Simulation summary

- ZrSeTe, freestanding sheet, 180°-twisted bilayer, Se-on-Te stacking: LDA (remark: doubtful) work function 5.1 eV
- HfSTe, freestanding sheet, 180°-twisted bilayer, Te-on-Te stacking: LDA (remark: doubtful) work function 5.1 eV
- NbSSe, sheet, two layers, turned 180°, Se over S: rSCAN (remark: doubtful) work function 6.1 eV
- Al2PbGeI2, freestanding sheet: LDA (remark: doubtful) work function 4.2 eV
- TaS2, sheet, two layers, parallel, S over S: rev-vdW-DF2 work function 5.3 eV
- Ti2Te2P, freestanding sheet, 180°-twisted bilayer, Te-on-P stacking: LDA work function 5.2 eV
- B2CTe, freestanding sheet, bilayer, parallel stacking, B over B: PBEsol (remark: doubtful) work function 2.9 eV
- TiSSe, freestanding sheet, parallel-stacked bilayer, S on top of Se: LDA work function 5.7 eV
- niobium(IV) selenide (NbSe2), freestanding sheet, 180°-twisted bilayer with Se in the hollow position: LDA work function 5.8 eV
- CrPI, freestanding sheet, 180°-twisted bilayer with P in the hollow position: LDA (remark: doubtful) work function 4.3 eV
- SnSiCS, freestanding sheet, 180°-twisted bilayer, Sn-on-S stacking: PBE+D3(BJ) (remark: doubtful) work function 3.5 eV
- titanium disulphide (TiS2), freestanding sheet, two stacked monolayers, same orientation, sulfur above deeper-lying sulfur: vdW-DF-cx work function 5.9 eV
- SrPbPI, freestanding sheet, parallel-stacked bilayer, Pb on top of Sr: PBE (remark: doubtful) work function 6.1 eV
- VTeSe, sheet, two layers, parallel, Se over Te: vdW-DF (remark: doubtful) work function 4.8 eV
- yttrium monochloride (YCl), freestanding sheet, bilayer, parallel stacking, Cl over Cl: LDA work function 5.0 eV
- GeSb2S4, freestanding sheet, 180°-twisted bilayer, S-on-S stacking: LDA (remark: doubtful) work function 6.2 eV
- GeBiSbTe4, freestanding sheet, parallel-stacked bilayer, Te on top of Ge: LDA (remark: doubtful) work function 5.4 eV
- carbon (C), freestanding sheet: HSE06 (remark: doubtful) work function 4.3 eV
- GeSc2Se2Te2, sheet, two layers, parallel, Se over Te: HSE06 (remark: doubtful: the step to a band edge, which was taken from another method's bands, may not hold here) work function 5.6 eV
- iron dibromide (FeBr2), freestanding sheet, two stacked monolayers, same orientation, bromine above deeper-lying bromine: rev-vdW-DF2 work function 5.4 eV
- GST-124 (GeSb2Te4), freestanding sheet, 180°-twisted bilayer, Te-on-Te stacking: HSE06 (remark: doubtful: the step to a band edge, which was taken from another method's bands, may not hold here) work function 4.1 eV
- TiSe2, sheet: MS2 work function 5.4 eV
- platinum ditelluride (PtTe2), freestanding sheet, 180°-twisted bilayer, Te-on-Pt stacking: LDA work function 4.6 eV
- zirconium(IV) telluride (ZrTe2), freestanding sheet, two stacked monolayers, same orientation, tellurium above deeper-lying tellurium: optB88-vdW work function 5.0 eV
- GeBi2Te4, sheet, two layers, turned 180°, Te over Bi: PBEsol (remark: doubtful) work function 4.3 eV